Simulation summary

formula, case, functional, remark, ¹⁷O C_Q [MHz], quadrupolar asymmetry parameter ηQ
amorphous InGaZnO4 of low density (5.53 g/cm³), "O atom (bonded to 2 In and 2 Zn at 2.04 to 2.10 Å), defect-free, quenched sample 3", DFT-r2SCAN, such values missed their lab check; a learned potential made the glass, 4.52, 0.06